Simulation summary

compound	symmetry	case	theory	remark	result
CH$_4$N$_3$Rb (rubidium guanidinate)	Pnma	positive charge carriers (holes)	HSE06 + spin-orbit coupling	-	Seebeck coefficient at 600 K and a carrier concentration of 1e+18 cm⁻³ 707 uV/K; Seebeck coefficient at 600 K and a carrier concentration of 1e+19 cm⁻³ 509 uV/K; Seebeck coefficient at 600 K and a carrier concentration of 1e+20 cm⁻³ 312 uV/K; Seebeck coefficient at 600 K and a carrier concentration of 1e+21 cm⁻³ 132 uV/K
Sr3Mg2Cu2Sb4	P-3m1	electrons	r²SCAN + spin-orbit coupling	The undoped crystal's own electrons and holes change the coefficient by 10 μV/K or more up to 10¹⁹ per cm³ at 600 K and up to 10²⁰ at 900 K, and the second set's often at heavier doping and lower temperature too. Those values, of which some even have their sign reversed, hang on the gap, and on giving electrons and holes the same relaxation time. r2SCAN usually makes a gap too narrow. HSE06 gives these bands a gap of 0.60 eV	Seebeck coefficient at 600 K and a carrier concentration of 1e+18 cm⁻³ -25 uV/K; Seebeck coefficient at 600 K and a carrier concentration of 1e+19 cm⁻³ -393 uV/K; Seebeck coefficient at 600 K and a carrier concentration of 1e+20 cm⁻³ -247 uV/K; Seebeck coefficient at 600 K and a carrier concentration of 1e+21 cm⁻³ -102 uV/K
BaAs$_2$O$_6$	P-31m	positive charge carriers (holes)	r²SCAN + spin-orbit coupling	-	Seebeck coefficient at 600 K and a carrier concentration of 1e+18 cm⁻³ 847 uV/K; Seebeck coefficient at 600 K and a carrier concentration of 1e+19 cm⁻³ 649 uV/K; Seebeck coefficient at 600 K and a carrier concentration of 1e+20 cm⁻³ 450 uV/K; Seebeck coefficient at 600 K and a carrier concentration of 1e+21 cm⁻³ 252 uV/K
AgAlSnSe$_4$	I-4	CB electrons	HSE06 + spin-orbit coupling	-	Seebeck coefficient at 600 K and a carrier concentration of 1e+18 cm⁻³ -391 uV/K; Seebeck coefficient at 600 K and a carrier concentration of 1e+19 cm⁻³ -204 uV/K; Seebeck coefficient at 600 K and a carrier concentration of 1e+20 cm⁻³ -82 uV/K
CoTaTe$_2$	P3m1	positive charge carriers (holes)	r²SCAN + spin-orbit coupling	The undoped crystal's own electrons and holes change the coefficient by 10 μV/K or more up to 10¹⁹ per cm³ at 600 K and up to 10²⁰ at 900 K, and the second set's often at heavier doping and lower temperature too. Those values hang on the gap, and on giving electrons and holes the same relaxation time. r2SCAN usually makes a gap too narrow. HSE06 gives these bands a gap of 0.70 eV	Seebeck coefficient at 600 K and a carrier concentration of 1e+18 cm⁻³ 51 uV/K; Seebeck coefficient at 600 K and a carrier concentration of 1e+19 cm⁻³ 301 uV/K; Seebeck coefficient at 600 K and a carrier concentration of 1e+20 cm⁻³ 249 uV/K; Seebeck coefficient at 600 K and a carrier concentration of 1e+21 cm⁻³ 86 uV/K
ScAl3C3	P63/mmc	electrons	r²SCAN + spin-orbit coupling	The undoped crystal's own electrons and holes change the coefficient by 10 μV/K or more up to 10¹⁹ per cm³ at 600 K and up to 10²⁰ at 900 K, and the second set's often at heavier doping and lower temperature too. Those values hang on the gap, and on giving electrons and holes the same relaxation time. r2SCAN usually makes a gap too narrow. HSE06 gives these bands a gap of 0.74 eV	Seebeck coefficient at 600 K and a carrier concentration of 1e+18 cm⁻³ -99 uV/K; Seebeck coefficient at 600 K and a carrier concentration of 1e+19 cm⁻³ -325 uV/K; Seebeck coefficient at 600 K and a carrier concentration of 1e+20 cm⁻³ -213 uV/K; Seebeck coefficient at 600 K and a carrier concentration of 1e+21 cm⁻³ -74 uV/K
SbS$_2$	C2/m	CB electrons	HSE06 + spin-orbit coupling	-	Seebeck coefficient at 600 K and a carrier concentration of 1e+18 cm⁻³ -588 uV/K; Seebeck coefficient at 600 K and a carrier concentration of 1e+19 cm⁻³ -392 uV/K; Seebeck coefficient at 600 K and a carrier concentration of 1e+20 cm⁻³ -213 uV/K; Seebeck coefficient at 600 K and a carrier concentration of 1e+21 cm⁻³ -85 uV/K
MgBeTe$_2$	P-4m2	CB electrons	r²SCAN + spin-orbit coupling	-	Seebeck coefficient at 600 K and a carrier concentration of 1e+18 cm⁻³ -621 uV/K; Seebeck coefficient at 600 K and a carrier concentration of 1e+19 cm⁻³ -423 uV/K; Seebeck coefficient at 600 K and a carrier concentration of 1e+20 cm⁻³ -232 uV/K; Seebeck coefficient at 600 K and a carrier concentration of 1e+21 cm⁻³ -85 uV/K
ThTi$_2$O$_6$ (thorium titanate)	C2/c	positive charge carriers (holes)	HSE06 + spin-orbit coupling	-	Seebeck coefficient at 600 K and a carrier concentration of 1e+18 cm⁻³ 804 uV/K; Seebeck coefficient at 600 K and a carrier concentration of 1e+19 cm⁻³ 606 uV/K; Seebeck coefficient at 600 K and a carrier concentration of 1e+20 cm⁻³ 408 uV/K; Seebeck coefficient at 600 K and a carrier concentration of 1e+21 cm⁻³ 212 uV/K
Cs3ReO5	Cmcm	holes	r²SCAN + spin-orbit coupling	The holes are so heavy that they may hop rather than move in bands, which the calculation assumes	Seebeck coefficient at 600 K and a carrier concentration of 1e+18 cm⁻³ 830 uV/K; Seebeck coefficient at 600 K and a carrier concentration of 1e+19 cm⁻³ 631 uV/K; Seebeck coefficient at 600 K and a carrier concentration of 1e+20 cm⁻³ 432 uV/K; Seebeck coefficient at 600 K and a carrier concentration of 1e+21 cm⁻³ 230 uV/K
α-LaS2	P21/c	holes	r²SCAN + spin-orbit coupling	The undoped crystal's own electrons and holes change the coefficient by 10 μV/K or more up to 10¹⁸ per cm³ at 900 K, and the second set's often at heavier doping and lower temperature too. Those values hang on the gap, and on giving electrons and holes the same relaxation time. r2SCAN usually makes a gap too narrow. HSE06 gives these bands a gap of 1.33 eV	Seebeck coefficient at 600 K and a carrier concentration of 1e+18 cm⁻³ 657 uV/K; Seebeck coefficient at 600 K and a carrier concentration of 1e+19 cm⁻³ 459 uV/K; Seebeck coefficient at 600 K and a carrier concentration of 1e+20 cm⁻³ 261 uV/K; Seebeck coefficient at 600 K and a carrier concentration of 1e+21 cm⁻³ 75 uV/K
Sr$_3$SbBO$_3$	P6$_3$/mmc	positive charge carriers (holes)	HSE06 + spin-orbit coupling	-	Seebeck coefficient at 600 K and a carrier concentration of 1e+18 cm⁻³ 714 uV/K; Seebeck coefficient at 600 K and a carrier concentration of 1e+19 cm⁻³ 517 uV/K; Seebeck coefficient at 600 K and a carrier concentration of 1e+20 cm⁻³ 327 uV/K; Seebeck coefficient at 600 K and a carrier concentration of 1e+21 cm⁻³ 170 uV/K
AgScF$_4$	P2$_1$/c	positive charge carriers (holes)	HSE06 + spin-orbit coupling	-	Seebeck coefficient at 600 K and a carrier concentration of 1e+18 cm⁻³ 754 uV/K; Seebeck coefficient at 600 K and a carrier concentration of 1e+19 cm⁻³ 556 uV/K; Seebeck coefficient at 600 K and a carrier concentration of 1e+20 cm⁻³ 359 uV/K; Seebeck coefficient at 600 K and a carrier concentration of 1e+21 cm⁻³ 173 uV/K
K$_3$NaCr$_2$O$_8$	P-3m1	CB electrons	HSE06 + spin-orbit coupling	The electrons are so heavy that they may hop rather than move in bands, which the calculation assumes	Seebeck coefficient at 600 K and a carrier concentration of 1e+18 cm⁻³ -818 uV/K; Seebeck coefficient at 600 K and a carrier concentration of 1e+19 cm⁻³ -620 uV/K; Seebeck coefficient at 600 K and a carrier concentration of 1e+20 cm⁻³ -421 uV/K; Seebeck coefficient at 600 K and a carrier concentration of 1e+21 cm⁻³ -223 uV/K
Bi$_2$Ti$_4$O$_{11}$ (bismuth tetratitanate)	C2/c	positive charge carriers (holes)	HSE06 + spin-orbit coupling	-	Seebeck coefficient at 600 K and a carrier concentration of 1e+18 cm⁻³ 707 uV/K; Seebeck coefficient at 600 K and a carrier concentration of 1e+19 cm⁻³ 508 uV/K; Seebeck coefficient at 600 K and a carrier concentration of 1e+20 cm⁻³ 310 uV/K; Seebeck coefficient at 600 K and a carrier concentration of 1e+21 cm⁻³ 118 uV/K
ScSbSe$_3$	P2$_1$/m	CB electrons	r²SCAN + spin-orbit coupling	The undoped crystal's own electrons and holes change the coefficient by 10 μV/K or more up to 10¹⁹ per cm³ at 900 K, and the second set's often at heavier doping and lower temperature too. Those values hang on the gap, and on giving electrons and holes the same relaxation time. r2SCAN usually makes a gap too narrow. HSE06 gives these bands a gap of 1.08 eV	Seebeck coefficient at 600 K and a carrier concentration of 1e+18 cm⁻³ -592 uV/K; Seebeck coefficient at 600 K and a carrier concentration of 1e+19 cm⁻³ -398 uV/K; Seebeck coefficient at 600 K and a carrier concentration of 1e+20 cm⁻³ -204 uV/K; Seebeck coefficient at 600 K and a carrier concentration of 1e+21 cm⁻³ -61 uV/K
Cd$_2$Sn$_2$As$_3$P	C2	CB electrons	r²SCAN + spin-orbit coupling	The undoped crystal's own electrons and holes change the coefficient by 10 μV/K or more up to 10¹⁸ per cm³ at 600 K and up to 10¹⁸ at 900 K, and the second set's often at heavier doping and lower temperature too. Those values hang on the gap, and on giving electrons and holes the same relaxation time. r2SCAN usually makes a gap too narrow. HSE06 gives these bands a gap of 0.50 eV	Seebeck coefficient at 600 K and a carrier concentration of 1e+18 cm⁻³ -136 uV/K; Seebeck coefficient at 600 K and a carrier concentration of 1e+19 cm⁻³ -71 uV/K
ordered SnSe$_{1.5}$S$_{0.5}$	P-1	positive charge carriers (holes)	HSE06 + spin-orbit coupling	-	Seebeck coefficient at 600 K and a carrier concentration of 1e+18 cm⁻³ 743 uV/K; Seebeck coefficient at 600 K and a carrier concentration of 1e+19 cm⁻³ 545 uV/K; Seebeck coefficient at 600 K and a carrier concentration of 1e+20 cm⁻³ 348 uV/K; Seebeck coefficient at 600 K and a carrier concentration of 1e+21 cm⁻³ 155 uV/K
In4B6O15	R3	electrons	HSE06 + spin-orbit coupling	-	Seebeck coefficient at 600 K and a carrier concentration of 1e+18 cm⁻³ -506 uV/K; Seebeck coefficient at 600 K and a carrier concentration of 1e+19 cm⁻³ -310 uV/K; Seebeck coefficient at 600 K and a carrier concentration of 1e+20 cm⁻³ -133 uV/K
SrInAs	Pnma	positive charge carriers (holes)	HSE06 + spin-orbit coupling	-	Seebeck coefficient at 600 K and a carrier concentration of 1e+18 cm⁻³ -3 uV/K; Seebeck coefficient at 600 K and a carrier concentration of 1e+19 cm⁻³ -2 uV/K; Seebeck coefficient at 600 K and a carrier concentration of 1e+20 cm⁻³ 11 uV/K; Seebeck coefficient at 600 K and a carrier concentration of 1e+21 cm⁻³ 23 uV/K
ordered Mg$_{0.75}$Hg$_{0.25}$O	Cmmm	CB electrons	r²SCAN + spin-orbit coupling	-	Seebeck coefficient at 600 K and a carrier concentration of 1e+18 cm⁻³ -415 uV/K; Seebeck coefficient at 600 K and a carrier concentration of 1e+19 cm⁻³ -224 uV/K; Seebeck coefficient at 600 K and a carrier concentration of 1e+20 cm⁻³ -77 uV/K
Sr$_2$Bi$_3$	Pnna	positive charge carriers (holes)	r²SCAN + spin-orbit coupling	The undoped crystal's own electrons and holes change the coefficient by 10 μV/K or more up to 10²¹ per cm³ at 300 K, up to 10²¹ at 600 K and up to 10²¹ at 900 K, and the second set's often at heavier doping and lower temperature too. Those values, of which some even have their sign reversed, hang on the overlap, and on giving electrons and holes the same relaxation time. r2SCAN can close a real gap. HSE06 gives these bands no gap	Seebeck coefficient at 600 K and a carrier concentration of 1e+18 cm⁻³ -14 uV/K; Seebeck coefficient at 600 K and a carrier concentration of 1e+19 cm⁻³ -14 uV/K; Seebeck coefficient at 600 K and a carrier concentration of 1e+20 cm⁻³ -14 uV/K; Seebeck coefficient at 600 K and a carrier concentration of 1e+21 cm⁻³ -13 uV/K
La$_3$Au$_3$Sb$_4$	I-43d	CB electrons	HSE06 + spin-orbit coupling	-	Seebeck coefficient at 600 K and a carrier concentration of 1e+18 cm⁻³ -508 uV/K; Seebeck coefficient at 600 K and a carrier concentration of 1e+19 cm⁻³ -316 uV/K; Seebeck coefficient at 600 K and a carrier concentration of 1e+20 cm⁻³ -162 uV/K; Seebeck coefficient at 600 K and a carrier concentration of 1e+21 cm⁻³ -64 uV/K
1:2 ordered perovskite barium calcium niobate	-	positive charge carriers (holes)	r²SCAN + spin-orbit coupling	-	Seebeck coefficient at 600 K and a carrier concentration of 1e+18 cm⁻³ 818 uV/K; Seebeck coefficient at 600 K and a carrier concentration of 1e+19 cm⁻³ 619 uV/K; Seebeck coefficient at 600 K and a carrier concentration of 1e+20 cm⁻³ 421 uV/K; Seebeck coefficient at 600 K and a carrier concentration of 1e+21 cm⁻³ 223 uV/K
Hg3SeS2	Cmc21	holes	r²SCAN + spin-orbit coupling	The undoped crystal's own electrons and holes change the coefficient by 10 μV/K or more up to 10¹⁹ per cm³ at 300 K, up to 10²⁰ at 600 K and up to 10²⁰ at 900 K, and the second set's often at heavier doping and lower temperature too. Those values, of which some even have their sign reversed, hang on the gap, and on giving electrons and holes the same relaxation time. r2SCAN can close a real gap. HSE06 gives these bands a gap of 0.23 eV	Seebeck coefficient at 600 K and a carrier concentration of 1e+18 cm⁻³ -56 uV/K; Seebeck coefficient at 600 K and a carrier concentration of 1e+19 cm⁻³ -9 uV/K; Seebeck coefficient at 600 K and a carrier concentration of 1e+20 cm⁻³ 193 uV/K; Seebeck coefficient at 600 K and a carrier concentration of 1e+21 cm⁻³ 98 uV/K
Zn3BeS4	I-42m	electrons	r²SCAN + spin-orbit coupling	-	Seebeck coefficient at 600 K and a carrier concentration of 1e+18 cm⁻³ -409 uV/K; Seebeck coefficient at 600 K and a carrier concentration of 1e+19 cm⁻³ -220 uV/K; Seebeck coefficient at 600 K and a carrier concentration of 1e+20 cm⁻³ -103 uV/K
Ag$_3$SeO$_3$F$_3$	R3	CB electrons	HSE06 + spin-orbit coupling	-	Seebeck coefficient at 600 K and a carrier concentration of 1e+18 cm⁻³ -464 uV/K; Seebeck coefficient at 600 K and a carrier concentration of 1e+19 cm⁻³ -270 uV/K; Seebeck coefficient at 600 K and a carrier concentration of 1e+20 cm⁻³ -110 uV/K
rhombohedral CaC$_6$	-	CB electrons	r²SCAN + spin-orbit coupling	The undoped crystal's own electrons and holes change the coefficient by 10 μV/K or more up to 10²⁰ per cm³ at 300 K, up to 10²¹ at 600 K and up to 10²¹ at 900 K, and the second set's often at heavier doping and lower temperature too. Those values hang on the overlap, and on giving electrons and holes the same relaxation time. r2SCAN can close a real gap. HSE06 gives these bands no gap	Seebeck coefficient at 600 K and a carrier concentration of 1e+18 cm⁻³ -3 uV/K; Seebeck coefficient at 600 K and a carrier concentration of 1e+19 cm⁻³ -3 uV/K; Seebeck coefficient at 600 K and a carrier concentration of 1e+20 cm⁻³ -3 uV/K; Seebeck coefficient at 600 K and a carrier concentration of 1e+21 cm⁻³ -3 uV/K
Mg$_2$SnGeP$_4$	I-4	positive charge carriers (holes)	r²SCAN + spin-orbit coupling	-	Seebeck coefficient at 600 K and a carrier concentration of 1e+18 cm⁻³ 659 uV/K; Seebeck coefficient at 600 K and a carrier concentration of 1e+19 cm⁻³ 462 uV/K; Seebeck coefficient at 600 K and a carrier concentration of 1e+20 cm⁻³ 275 uV/K; Seebeck coefficient at 600 K and a carrier concentration of 1e+21 cm⁻³ 121 uV/K
Th$_3$Sb$_4$	I-43d	CB electrons	r²SCAN + spin-orbit coupling	The undoped crystal's own electrons and holes change the coefficient by 10 μV/K or more up to 10¹⁹ per cm³ at 300 K, up to 10²⁰ at 600 K and up to 10²⁰ at 900 K, and the second set's often at heavier doping and lower temperature too. Those values, of which some even have their sign reversed, hang on the gap, and on giving electrons and holes the same relaxation time. r2SCAN usually makes a gap too narrow. HSE06 gives these bands a gap of 0.07 eV	Seebeck coefficient at 600 K and a carrier concentration of 1e+18 cm⁻³ -1 uV/K; Seebeck coefficient at 600 K and a carrier concentration of 1e+19 cm⁻³ -39 uV/K; Seebeck coefficient at 600 K and a carrier concentration of 1e+20 cm⁻³ -121 uV/K; Seebeck coefficient at 600 K and a carrier concentration of 1e+21 cm⁻³ -71 uV/K
Cu$_4$SnP$_{10}$	R3m	CB electrons	HSE06 + spin-orbit coupling	-	Seebeck coefficient at 600 K and a carrier concentration of 1e+18 cm⁻³ -482 uV/K; Seebeck coefficient at 600 K and a carrier concentration of 1e+19 cm⁻³ -299 uV/K; Seebeck coefficient at 600 K and a carrier concentration of 1e+20 cm⁻³ -159 uV/K; Seebeck coefficient at 600 K and a carrier concentration of 1e+21 cm⁻³ -65 uV/K
Mg3(BO3)(OH)3	P63/m	holes	r²SCAN + spin-orbit coupling	The holes are so heavy that they may hop rather than move in bands, which the calculation assumes	Seebeck coefficient at 600 K and a carrier concentration of 1e+18 cm⁻³ 906 uV/K; Seebeck coefficient at 600 K and a carrier concentration of 1e+19 cm⁻³ 708 uV/K; Seebeck coefficient at 600 K and a carrier concentration of 1e+20 cm⁻³ 510 uV/K; Seebeck coefficient at 600 K and a carrier concentration of 1e+21 cm⁻³ 309 uV/K